Hf₃SSe₅ (Cm), 2D form, 2L | PBE+D3(BJ) | average nearest-neighbour interatomic distance 2.624 angstrom | z_max − z_min of the atomic positions 9.282 angstrom | mean layer spacing 6.073 angstrom
TaTi₂Se₆ (tantalum titanium selenide) (C2/m), 2D form, 1 layer thick | r²SCAN+rVV10 | average nearest-neighbour interatomic distance 2.553 angstrom | z_max − z_min of the atomic positions 3.155 angstrom | a-axis length 3.526 angstrom | lattice parameter b 18.34 angstrom
anhydrous calcium sulfate (110) surface (F-43m), slab thickness = 6.0 Å | PBEsol | average nearest-neighbour interatomic distance 1.601 angstrom | slab thickness between the outermost nuclei 2.847 angstrom | smallest interatomic separation 1.480 angstrom
PdNiGe (palladium nickel germanide) (P4/nmm), (001)-oriented surface, slab thickness = 6.3 Å | PBE | average nearest-neighbour interatomic distance 2.501 angstrom | slab thickness between the outermost nuclei 4.132 angstrom | smallest interatomic separation 2.448 angstrom
tungsten dioxydifluoride (Cmcm), 2D form, 3L | rev-vdW-DF2 | average nearest-neighbour interatomic distance 1.822 angstrom | z_max − z_min of the atomic positions 12.46 angstrom | mean layer spacing 4.384 angstrom
InSb, (110) film, about 9 Å thick, with As for the outermost Sb | PBE | average nearest-neighbour interatomic distance 2.743 angstrom | z_max − z_min of the atomic positions 7.139 angstrom | nearest-neighbour distance from a substitution site to the rest of the slab 2.687 angstrom
Ga3AsSb2 (P3m1), (11-20) surface, 4.2 Å film | PBEsol | average nearest-neighbour interatomic distance 2.508 angstrom | slab thickness between the outermost nuclei 2.876 angstrom | smallest interatomic separation 2.405 angstrom
intermetallic TiPt₃, slab cut parallel to the (111) plane, thickness ≈ 9 Å, Pd substituted for the outermost Pt | PBEsol | average nearest-neighbour interatomic distance 2.605 angstrom | z_max − z_min of the atomic positions 6.748 angstrom | nearest-neighbour distance from a substitution site to the rest of the slab 2.600 angstrom
ordered Hf₀.₅Zr₀.₅C (10-10) surface (R-3m), slab thickness = 4.7 Å | PBEsol | average nearest-neighbour interatomic distance 2.149 angstrom | slab thickness between the outermost nuclei 3.491 angstrom | smallest interatomic separation 2.127 angstrom
CuPt-type In₀.₅Al₀.₅P (11-20) surface, slab thickness = 4.0 Å | PBE | average nearest-neighbour interatomic distance 2.365 angstrom | slab thickness between the outermost nuclei 2.658 angstrom | smallest interatomic separation 2.307 angstrom
delta-tungsten mononitride (11-20) surface, slab thickness = 5.7 Å | PBEsol | average nearest-neighbour interatomic distance 2.093 angstrom | slab thickness between the outermost nuclei 4.106 angstrom | smallest interatomic separation 2.073 angstrom
ZrTiSi4 (C2/m), (110) surface, 3.5 Å film | PBEsol | average nearest-neighbour interatomic distance 2.434 angstrom | slab thickness between the outermost nuclei 2.616 angstrom | smallest interatomic separation 2.334 angstrom
FeB-type lanthanum monosilicide (010) surface, slab thickness = 4.0 Å | PBEsol | average nearest-neighbour interatomic distance 2.675 angstrom | slab thickness between the outermost nuclei 2.131 angstrom | smallest interatomic separation 2.363 angstrom
zircon-type lanthanum orthovanadate (100) surface, slab thickness = 7.5 Å | PBE | average nearest-neighbour interatomic distance 1.836 angstrom | slab thickness between the outermost nuclei 6.271 angstrom | smallest interatomic separation 1.671 angstrom
C₃PbSi₂ (100) surface (Imm2), slab thickness = 6.5 Å | PBE | average nearest-neighbour interatomic distance 1.896 angstrom | slab thickness between the outermost nuclei 5.056 angstrom | smallest interatomic separation 1.791 angstrom
potassium iodide (110) surface (Pm-3m), slab thickness = 6.1 Å | PBE | average nearest-neighbour interatomic distance 3.639 angstrom | slab thickness between the outermost nuclei 3.175 angstrom | smallest interatomic separation 3.639 angstrom